At the r²SCAN+rVV10 level, C13H18N4S (P-1) shows a mean C Bader volume of 9.6 Å³, a mean H Bader volume of 6.6 Å³, a mean N Bader volume of 11.2 Å³ and a mean S Bader volume of 31.8 Å³.
According to r²SCAN, La$_3$Al$_4$Si$_6$ (P$\bar{3}$m1) has a mean La Bader volume of 23.0 Å³, a mean Al Bader volume of 8.7 Å³ and a mean Si Bader volume of 29.9 Å³.